Calculated properties

crystal; space group; system; method; remark; result
orthorhombic vanadium hafnium tantalum germanide (VHfTa₂Ge₂); #38; under 6 GPa pressure; GGA-PBEsol; -; DOS within ~0.2 eV of EF 0.712 states/eV per atom
Al4AsP3; P-43m; -0.75% biaxial strain in the (111) plane; GGA-PBE; without LO-TO splitting; highest Γ-point phonon frequency 422 1/cm